DFT results

Within PBEsol, Sr2CaCl6 in C2/m is found to have a bulk modulus B of 16 GPa. Within SCAN0, Pb3Sn2O7 in R-3c is found to have a theoretical band-gap energy of 4.28 eV. La3AuN3 in P4/mmm was studied in PBEsol, where its lowest optical-branch frequency at the BZ center (negative for an imaginary mode) equals 81.64 1/cm. NiCu15 in P-6m2 was studied in PBEsol, where its electronic density of states near the Fermi level (within about 0.4 eV) equals 0.400 states/eV per atom. Within HSE06, a sheet of ScAlCl6 (+0.75% biaxial strain in its plane) is found to have an electron affinity (EA) of 3.66 eV. Within PET-MAD-S 1.6 (machine-learned potential), InGaAlSb3 in I4mm is found to have a bulk modulus B of 53 GPa. Au3AgIn3Sb2 in I-4m2 (-2% biaxial strain in the (110) plane) was studied in r2SCAN (remark: doubtful), where its strain energy Es equals 3.621 meV/atom. Within HSE06, germanium disulfide in I-42d (+3% uniaxial strain along [001], other dimensions held) is found to have a theoretical minimum direct energy gap of 3.811 eV, a strain energy Es of 2.871 meV/atom and an applied uniaxial stress (σ > 0 for tension) of 1.246 GPa. Within HSE06, Al2TaN3O in Immm is found to have a theoretical band-gap energy of 0.00 eV. MnInAsSe in R3m was studied in TASK (remark: not the ground state), where its direction-averaged hole mass mh (harmonic mean) equals 0.183 m_0 and its maximum local spin moment equals 4.548 Bohr magnetons. Ba2Cu2Cd2Te5 in P-1 was studied in HSE06, where its theoretical band-gap energy equals 1.60 eV. Within LDA, Nb5MoSi2 in P-4m2 (remark: doubtful: it includes the strain energy of another functional's geometry) is found to have a formation energy from the elements of -0.43 eV atom⁻¹. Within PBEsol, Cd4S2SeTe in C2 is found to have a me* of 0.07 m_0. La4CoBi2 in P2_1/m was studied in HSE06, where its average volume per atom equals 32.0 Å³/atom. Within LDA, NbFeAs in P-62m (remark: not the ground state) is found to have an electronic density of states near the Fermi level (within about 0.2 eV) of 0.908 states/eV per atom, a DOS spin polarization near EF of 18.43 %, a Voigt–Reuss–Hill shear modulus of 97.67 GPa, an aggregate Young's modulus Y (VRH) of 258.5 GPa, an elastic stiffness c11 of 368.6 GPa and an elastic stiffness c12 of 160.4 GPa. Sr2HfPbO6 in R3 was studied in GW (G0W0 from r²SCAN), where its theoretical band-gap energy equals 3.97 eV. BaCaRuBO6 in F-43m was studied in SCAN (remark: not the ground state), where its maximum local spin moment equals 1.776 Bohr magnetons. LiBGeS4 in I-4 was studied in PET-MAD-S 1.6 (machine-learned potential), where its average volume per atom equals 19.2 Å³/atom. CdClI in Cm (Cm order with 50% unlike pairs) was studied in MACE-MPA-0+D3(BJ) (machine-learned potential), where its total-energy difference E − E(ordered C2/m) equals 32.65 meV/atom. PbB2HfO6 in R-3 was studied in r2SCAN, where its me* equals 0.70 m_0. ZrS3 in P21/m (+6.75% shear strain between [001] and [010]) was studied in r²SCAN+D3(BJ), where its theoretical minimum direct energy gap equals 1.533 eV. Measurements on unstrained ZrS3 (ZrSe3 type, P21/m) find a smallest direct gap of 2.57 eV (single crystal, E perpendicular to b, optical absorption). Within MACE-MPA-0 (machine-learned potential), Ca3HfTiO7 in I4mm is found to have an average volume per atom of 13.3 Å³/atom. YbNi2As2 in I4/mmm was studied in SevenNet-0 (machine-learned potential), where its average volume per atom equals 16.4 Å³/atom. Within PBEsol, Nb6AgAu3 in Amm2 is found to have a lowest optical-branch frequency at the BZ center (negative for an imaginary mode) of 50.46 1/cm.